Calculations on the Mg-doped Σ3 (112)[1-10] symmetric tilt grain boundary of fcc Al (with 1.28 solute atoms per square nanometre) with DFT (r2SCAN) (remark: this method missed its lab check) yield a segregation energy at the most stable site, relative to the most stable site in bulk Al (negative = bound) of -0.23 eV.